Task: estimate the r2SCAN+rVV10 result for the reaction O-Si(SiCl3)Cl2* + OH → O-Si(SiCl3)Cl(OH)* + Cl (ligand's substitution by a radical; following O-H* + Si2Cl6 → O-Si(SiCl3)Cl2* + HCl; the grafted Si is bonded to one O of the surface; SiCl3 = trichlorosilyl) on α-cristobalite SiO<sub>2</sub>(101) surface with 4.9 single silanol groups/nm² (cell area 1.63 nm²).
Answer: zero-point correction to the barrier height measured from the adsorbed reactants 0.01 eV, zero-point vibrational energy (ZPVE) correction to the transition state energy with respect to the isolated reactants 0.08 eV, ΔZPE_ads (pre-reaction state) 0.07 eV and ΔE<sub>ZPE</sub> of reaction, separated products minus separated reactants 0.11 eV